First-principles data

ZrSn2O6 in P-31m, trigonal
functional: vdW-DF3-opt1
theoretical Eg (direct): 3.039 eV

La3LuS4F4 in Imm2, orthorhombic
functional: r2SCAN-L
atomic volume: 19 Å3/atom

MoAsP in C2/m, monoclinic
functional: PBEsol
Debye temperature from elastic wave velocities: 495.5 K

CdGa4Bi4Te in R3m, +3% biaxial strain in the (11-20) plane, other dimensions held
functional: r2SCAN
strain energy Es: 17.29 meV/atom
avg. in-plane stress (+ = tension): 2.644 GPa

LiAgHgSiSe3Te in P1, triclinic
functional: PBEsol
remark: without LO-TO splitting
top zone-centre optical mode: 410 cm^-1

ZnPb3S3Se in R3m
functional: MACE-MPA-0 (machine-learned potential)
frequency of the lowest Γ-point optical mode (negative values denote imaginary frequencies): -38.65 cm^-1

CrIrSe in Cmcm, orthorhombic
functional: r2SCAN+D3(BJ)
density: 10.18 g/cm³
average nearest-neighbour interatomic distance: 2.438 Å
cell parameter a: 3.697 Å
lattice parameter b: 15.07 Å
unit-cell parameter c: 3.787 Å
average Se-site bond length (4 nearest neighbors): 2.533 Å

TiSeTe in P63mc, hexagonal
functional: r2SCAN+rVV10
cell parameter a: 3.651 Å
unit-cell parameter c: 13.19 Å
density: 5.550 g/cm³
average nearest-neighbour interatomic distance: 2.618 Å
measured: TiSeTe (CdI2 type, P-3m1): density 5.79 g/cm³ (X-ray diffraction)